Simulation summary

PBEsol on r²SCAN geometries gives vacancy-mediated migration of chromium in rhodium aluminide [Pm-3m] (at a Rh lattice site with a paired Rh vacancy, rich limits bounded by the pure elements or by spontaneously forming vacancies, no competing compounds included) (remark: the same calculation in r2SCAN missed its lab check; an upper bound; diffusion in real samples may be far faster) a diffusion activation energy at the equilibrium vacancy concentration under Rh-rich conditions of 5.42 eV and a diffusion activation energy at the equilibrium vacancy concentration under Al-rich conditions of 3.48 eV.
RPBE on r²SCAN geometries gives Bi migration by the vacancy mechanism in MoC [P-6m2] (on Mo's site, paired with a vacancy of Mo, rich limits set by the pure elements or spontaneous vacancies, ignoring other compounds) (remark: the same calculation in r2SCAN missed its lab check; diffusion in real samples may be far faster) a diffusion activation energy at the equilibrium vacancy concentration under Mo-rich conditions of 7.68 eV and a diffusion activation energy at the equilibrium vacancy concentration under C-rich conditions of 7.31 eV.
r2SCAN gives vacancy-mediated migration of scandium in Ru2Al3 [I4/mmm] (at a Ru lattice site with a paired Ru vacancy, rich limits bounded by the pure elements or by spontaneously forming vacancies, no competing compounds included) (remark: this method missed its lab check; a structure wasn't relaxed in its final electronic state; an upper bound; diffusion in real samples may be far faster) a diffusion activation energy at the equilibrium vacancy concentration under Ru-rich conditions of 5.33 eV and a diffusion activation energy at the equilibrium vacancy concentration under Al-rich conditions of 3.42 eV.
RPBE on r²SCAN geometries predicts that vacancy-mediated migration of manganese in ruthenium monosilicide [Pm-3m] (at a Ru lattice site with a paired Ru vacancy, rich limits bounded by the pure elements or by spontaneously forming vacancies, no competing compounds included) (remark: the same calculation in r2SCAN missed its lab check; an upper bound; sensitive to the numerical settings; diffusion in real samples may be far faster) has a diffusion activation energy at the equilibrium vacancy concentration under Ru-rich conditions of 4.89 eV and a diffusion activation energy at the equilibrium vacancy concentration under Si-rich conditions of 4.42 eV.
r2SCAN gives vacancy-mediated migration of scandium in platinum dialuminide [Fm-3m] (at an Al lattice site with a paired Al vacancy, rich limits bounded by the pure elements or by spontaneously forming vacancies, no competing compounds included) (remark: this method missed its lab check; diffusion in real samples may be far faster) a diffusion activation energy at the equilibrium vacancy concentration under Pt-rich conditions of 1.84 eV and a diffusion activation energy at the equilibrium vacancy concentration under Al-rich conditions of 3.29 eV.
RPBE on r²SCAN geometries gives Mo migration by the vacancy mechanism in ScAl [Pm-3m] (on Al's site, paired with a vacancy of Al, rich limits set by the pure elements or spontaneous vacancies, ignoring other compounds) (remark: the same calculation in r2SCAN missed its lab check; the whole cell distorts, so it may depend on the cell's size; an upper bound; diffusion in real samples may be far faster) a diffusion activation energy at the equilibrium vacancy concentration under Sc-rich conditions of 3.10 eV and a diffusion activation energy at the equilibrium vacancy concentration under Al-rich conditions of 3.97 eV.
PBEsol on r²SCAN geometries predicts that vacancy-mediated migration of silicon in dimolybdenum carbide [Pbcn] (on the Mo site, paired with a V_Mo, axes a < c < b, rich limits from the pure elements or spontaneous vacancy formation, competing phases ignored) (remark: the same calculation in r2SCAN missed its lab check; diffusion in real samples may be far faster) has a diffusion activation energy at the equilibrium vacancy concentration under Mo-rich conditions of 5.27 eV and a diffusion activation energy at the equilibrium vacancy concentration under C-rich conditions of 4.97 eV.
r2SCAN predicts that vacancy-mediated migration of lithium in tungsten [Pm-3n] (replacing tungsten, with a tungsten-site vacancy as its partner) (remark: this method missed its lab check on differences between solutes) has a Q with thermal equilibrium vacancies of 6.22 eV and an activation energy of diffusion at a fixed vacancy concentration of 2.45 eV.
r2SCAN gives vacancy-mediated migration of beryllium in silver [Fm-3m] (replacing silver, with a silver-site vacancy as its partner) (remark: this method missed its lab check on differences between solutes) a Q with thermal equilibrium vacancies of 1.12 eV and an activation energy of diffusion at a fixed vacancy concentration of 0.28 eV.
r2SCAN gives vacancy-mediated migration of zinc in vanadium nitride [P-6m2] (substitutional on the V site, paired with a V vacancy, chemical potentials limited by the elemental phases or spontaneous vacancy formation, competing compounds neglected) (remark: this method missed its lab check; a structure wasn't relaxed in its final electronic state; diffusion in real samples may be far faster) a diffusion activation energy at the equilibrium vacancy concentration under V-rich conditions of 6.66 eV and a diffusion activation energy at the equilibrium vacancy concentration under N-rich conditions of 3.95 eV.
PBEsol on r²SCAN geometries predicts that vacancy-mediated migration of cobalt in niobium trialuminide [I4/mmm] (at an Al lattice site with a paired Al vacancy, rich limits bounded by the pure elements or by spontaneously forming vacancies, no competing compounds included) (remark: the same calculation in r2SCAN missed its lab check; diffusion in real samples may be far faster) has a diffusion activation energy at the equilibrium vacancy concentration under Nb-rich conditions of 3.16 eV and a diffusion activation energy at the equilibrium vacancy concentration under Al-rich conditions of 3.73 eV.
PBEsol on r²SCAN geometries gives vacancy-mediated migration of molybdenum in dinickel silicide [Pnma] (Ni-substitutional, in a pair with V_Ni, axes chosen so that c > a > b, rich limits at Δμi = 0 or zero vacancy formation energy, whichever is reached first, without other compounds) (remark: the same calculation in r2SCAN missed its lab check; diffusion in real samples may be far faster) a diffusion activation energy at the equilibrium vacancy concentration under Ni-rich conditions of 2.92 eV and a diffusion activation energy at the equilibrium vacancy concentration under Si-rich conditions of 1.98 eV.